Calculated properties

the gas-phase abstraction W((CH3)3CN)2(N(CH3)2)2 + OH → W((CH3)3CN)2(CH3NCH2)(N(CH3)2) + H2O | ωB97M-V//ωB97X-D3(BJ) (remark: this method missed its lab check on transition metals' reaction enthalpies) | reaction enthalpy at 298 K -115.3 kJ/mol | Gibbs energy of reaction at 100 °C and 1 bar -124.3 kJ/mol | Gibbs energy of reaction at 200 °C and 1 bar -126.7 kJ/mol | Gibbs energy of reaction at 300 °C and 1 bar -129.3 kJ/mol | Gibbs energy of reaction at 400 °C and 1 bar -131.9 kJ/mol
the gas-phase protolysis SiHCl(CH3)2 + H2 → SiH2ClCH3 + CH4 | r²SCAN-D4//ωB97X-D3(BJ) | reaction enthalpy at 298 K -2.8 kJ/mol
gas-phase ligand exchange between PtH3F3 and AlH3 to form PtH4F2 and AlH2F | CCSD(T)//ωB97X-D3(BJ) (remark: not checked against measurements; a species has a lower, rearranged form; strong spin-orbit coupling is left out; a species is a high-lying triplet, not what would really form) | reaction enthalpy at 298 K -305.9 kJ/mol
gas-phase ligand exchange between Ti(CH3)2F2 and Al(CH3)3 to form Ti(CH3)3F and Al(CH3)2F | ωB97M-V//ωB97X-D3(BJ) (remark: not checked against measurements) | reaction enthalpy at 298 K 20.5 kJ/mol | Gibbs energy of reaction at 100 °C and 1 bar 14.2 kJ/mol | Gibbs energy of reaction at 200 °C and 1 bar 12.7 kJ/mol | Gibbs energy of reaction at 300 °C and 1 bar 11.2 kJ/mol | Gibbs energy of reaction at 400 °C and 1 bar 9.8 kJ/mol
homogeneous gas-phase protolytic reaction between Al(C2H5)F2 and HF producing AlF3 and C2H6 | CCSD(T)//ωB97X-D3(BJ) | reaction enthalpy at 298 K -174.6 kJ/mol
gas-phase addition of HCOOH to WOCl4 to form W(HCOO)(OH)Cl4 | ωB97M-V//ωB97X-D3(BJ) (remark: not checked against measurements) | reaction enthalpy at 298 K 38.3 kJ/mol | Gibbs energy of reaction at 100 °C and 1 bar 94.3 kJ/mol | Gibbs energy of reaction at 200 °C and 1 bar 109.9 kJ/mol | Gibbs energy of reaction at 300 °C and 1 bar 125.3 kJ/mol | Gibbs energy of reaction at 400 °C and 1 bar 140.5 kJ/mol
gas-phase ligand exchange MoOCl3 + Al(N(CH3)2)3 → MoO(N(CH3)2)Cl2 + Al(N(CH3)2)2Cl | ωB97M-V//ωB97X-D3(BJ) (remark: not checked against measurements) | reaction enthalpy at 298 K -86.2 kJ/mol | Gibbs energy of reaction at 100 °C and 1 bar -89.1 kJ/mol | Gibbs energy of reaction at 200 °C and 1 bar -90.0 kJ/mol | Gibbs energy of reaction at 300 °C and 1 bar -90.9 kJ/mol | Gibbs energy of reaction at 400 °C and 1 bar -91.9 kJ/mol
gas-phase protolysis YCp3 + HI → YCp2I + CpH | ωB97M-V//ωB97X-D3(BJ) (remark: this method missed its lab check on transition metals' reaction enthalpies) | reaction enthalpy at 298 K -45.3 kJ/mol | Gibbs energy of reaction at 100 °C and 1 bar -67.7 kJ/mol | Gibbs energy of reaction at 200 °C and 1 bar -73.0 kJ/mol | Gibbs energy of reaction at 300 °C and 1 bar -77.9 kJ/mol | Gibbs energy of reaction at 400 °C and 1 bar -82.7 kJ/mol
gas-phase ligand exchange between TaHCl4 and SiH4 to form TaH2Cl3 and SiH3Cl | CCSD(T)//ωB97X-D3(BJ) (remark: not checked against measurements) | reaction enthalpy at 298 K 60.4 kJ/mol
gas-phase reaction MoH2Cp2 + cyclo[CH2SiH2CH2SiH2] → MoH(CH2SiH2CH2SiH3)Cp2, second reactant: a molecular model of a carbosilane ring of two Si; surface modeled: a low-k organosilicate | ωB97M-V//ωB97X-D3(BJ) (remark: not checked against measurements) | reaction enthalpy at 298 K -20.9 kJ/mol | Gibbs energy of reaction at 100 °C and 1 bar 39.0 kJ/mol | Gibbs energy of reaction at 200 °C and 1 bar 56.0 kJ/mol | Gibbs energy of reaction at 300 °C and 1 bar 73.0 kJ/mol | Gibbs energy of reaction at 400 °C and 1 bar 90.1 kJ/mol
gas-phase allyl/hydride exchange Ni(C3H5)Cp + GeH4 → Ni(H)Cp + GeH3CH2CHCH2 | PW6B95-D3(BJ)//ωB97X-D3(BJ) (remark: not checked against measurements) | reaction enthalpy at 298 K 110.4 kJ/mol
homogeneous gas-phase protolytic reaction between SnH2Cl2 and H2 producing SnH3Cl and HCl | PW6B95-D3(BJ)//ωB97X-D3(BJ) | reaction enthalpy at 298 K 74.8 kJ/mol